First-principles data

## BaCuP [#109]
DFT (PBEsol) results
density: 5.792 g/cm³
mean nearest-neighbour (NN) spacing: 2.660 Å
a: 4.307 Å
unit-cell edge length c: 14.33 Å
Cu-site bond length averaged over the 3 nearest neighbours: 2.438 Å

## CaRhNiPb₂ [#119]
DFT (r2SCAN) results
density: 9.129 g/cm³
mean nearest-neighbour (NN) spacing: 2.778 Å
a: 4.272 Å
unit-cell edge length c: 12.28 Å
Pb-site bond length averaged over the 5 nearest neighbours: 2.718 Å